Simulation summary

DFT-HSE06 run on monoclinic In2Co3O8 (#12) finished: density of states within about 0.4 eV of the Fermi level = 0.035 states/eV per atom, spin polarisation near the Fermi level = -98.77 %, largest spin moment on one atom = 0.293 μB
HSEsol run on tetragonal Al3Co2Ti (#123), neutral Ti-on-Co antisite defect, 24-atom simulation cell finished: density of states within about 0.4 eV of the Fermi level = 0.397 states/eV per atom
DFT-PBEsol run on monoclinic Sn2CuAuAg7 (#8) finished: density of states within about 0.4 eV of the Fermi level = 0.284 states/eV per atom
DFT-HSE06 run on tetragonal ReMnSr2Si2 (#115) finished: density of states within about 0.4 eV of the Fermi level = 0.457 states/eV per atom, spin polarisation near the Fermi level = 6.36 %, largest spin moment on one atom = 3.801 μB
optB86b-vdW run on cubic MoV4Zr (#216), Nb on the vanadium site, 1 out of 16 finished: density of states within about 0.4 eV of the Fermi level = 1.252 states/eV per atom
DFT-PBEsol run on tetragonal ordered Ta0.5Nb0.5Ru2Co (#123), neutral Ta-on-Nb antisite defect, 32-atom simulation cell finished: density of states within about 0.4 eV of the Fermi level = 1.059 states/eV per atom
DFT-r2SCAN run on cubic SnCu4Ag (#216), Cd on the Sn site, 1 out of 4 finished: density of states within about 0.4 eV of the Fermi level = 0.346 states/eV per atom
DFT-PBEsol run on isoferroplatinum (Pt3Fe), Sc on the Fe site, 1 out of 8 (remark: not the ground state) finished: density of states within about 0.4 eV of the Fermi level = 1.019 states/eV per atom, spin polarisation near the Fermi level = -34.16 %, net spin moment of the cell = 29.81 μB, largest spin moment on one atom = 3.296 μB
DFT-HSE06 run on tetragonal Ga3CuIr4 (#139) finished: density of states within about 0.4 eV of the Fermi level = 0.223 states/eV per atom
DFT-HSE06 run on monoclinic Ni5Pt3 (#12), Fe on the Ni site (next to 9 Ni and 3 Pt), 1 out of 15 (remark: doubtful: the cells may be in different spin or electronic states, so their differences needn't come from the stated change) finished: density of states within about 0.4 eV of the Fermi level = 0.256 states/eV per atom, spin polarisation near the Fermi level = 2.35 %, net spin moment of the cell = 19.96 μB, largest spin moment on one atom = 3.535 μB
vdW-DF2 run on Sc4TaP4N (Immm) finished: density of states within about 0.4 eV of the Fermi level = 0.304 states/eV per atom
DFT-r2SCAN run on tetragonal In3AuPd4 (#123), neutral Au-on-Pd antisite defect, 32-atom simulation cell finished: density of states within about 0.4 eV of the Fermi level = 0.339 states/eV per atom
r2SCAN+D3(BJ)-ATM+SOC run on tetragonal In5S8 (#119) finished: density of states within about 0.4 eV of the Fermi level = 0.708 states/eV per atom
r2SCAN+D3(BJ)-ATM run on rhombohedral Hf2CN (#160), neutral interstitial C, 28-atom simulation cell finished: density of states within about 0.4 eV of the Fermi level = 0.270 states/eV per atom
TASK run on orthorhombic ReUB4 (#65) finished: density of states within about 0.4 eV of the Fermi level = 0.587 states/eV per atom
r2SCAN+rVV10 run on WTi2VC4 (R-3m) finished: density of states within about 0.4 eV of the Fermi level = 0.355 states/eV per atom
DFT (LDA) run on YZn2Al2 (I4/mmm) finished: density of states within about 0.4 eV of the Fermi level = 0.284 states/eV per atom
DFT-HSE06 run on Ti2V2AlN3 (P63/mmc), S substituting for N (next to 6 Ti), 16.7% S finished: density of states within about 0.4 eV of the Fermi level = 0.405 states/eV per atom
r2SCAN+rVV10 run on cubic PtFe7 (#229), neutral Fe vacancy (next to 8 Fe), 32-atom simulation cell finished: density of states within about 0.4 eV of the Fermi level = 0.512 states/eV per atom, spin polarisation near the Fermi level = -50.05 %, net spin moment of the cell = 77.81 μB, largest spin moment on one atom = 3.078 μB
DFT-PBEsol run on rhombohedral indium(I) sulfide (In2S) (#166), neutral interstitial In, 24-atom simulation cell finished: density of states within about 0.4 eV of the Fermi level = 0.319 states/eV per atom
DFT-r2SCAN run on orthorhombic Ag5Mg5Sr2 (#47) finished: density of states within about 0.4 eV of the Fermi level = 0.483 states/eV per atom
r2SCAN+SOC run on rock-salt InAs (Fm-3m) finished: density of states within about 0.4 eV of the Fermi level = 0.523 states/eV per atom
HSE06+D3(BJ) run on W3VS4Se4 (P3m1) finished: density of states within about 0.4 eV of the Fermi level = 0.042 states/eV per atom, spin polarisation near the Fermi level = 20.16 %, largest spin moment on one atom = 1.131 μB
DFT-HSE06 run on Ta2NbSb (P42/mmc), Cr substituting for Nb, 1 in 8 finished: density of states within about 0.4 eV of the Fermi level = 0.320 states/eV per atom
r2SCAN+rVV10 run on orthorhombic Co2La5Ge (#69), neutral Ge-on-Co antisite defect, 32-atom simulation cell finished: density of states within about 0.4 eV of the Fermi level = 0.835 states/eV per atom
DFT-HSE06 run on monoclinic ruthenium dioxide (RuO2) (#12), Cl on the O site (site 1 of 3), 1 out of 24 (remark: doubtful: the cell isn't fully relaxed) finished: density of states within about 0.4 eV of the Fermi level = 0.220 states/eV per atom
DFT-r2SCAN run on tetragonal AgIrSc2 (#123), Pb on the Ag site, 1 out of 8 finished: density of states within about 0.4 eV of the Fermi level = 0.552 states/eV per atom
DFT-PBEsol run on tetragonal ordered Mg1.5Zn0.5ScAu (#115) finished: density of states within about 0.4 eV of the Fermi level = 0.494 states/eV per atom
DFT-r2SCAN run on Cu6As2PS7 (Cc), middle pair finished: density of states within about 0.4 eV of the Fermi level = 0.326 states/eV per atom, interaction energy of the pair (negative for attraction) = -0.004 eV
DFT-r2SCAN run on tetragonal Ni3PtSi2 (#99), Al on the Si site (next to 5 Ni and 4 Pt), 1 out of 8 finished: density of states within about 0.4 eV of the Fermi level = 0.206 states/eV per atom
HSEsol run on monoclinic ordered SnS1.25Se0.25Te0.5 (#6), As on the S site (site 5 of 5), 1 out of 10 finished: density of states within about 0.4 eV of the Fermi level = 0.153 states/eV per atom
HISS run on tetragonal Ga6NbTi (#123), Si on the Ga site (next to 8 Ga and 4 Nb), 1 out of 24 finished: density of states within about 0.4 eV of the Fermi level = 0.173 states/eV per atom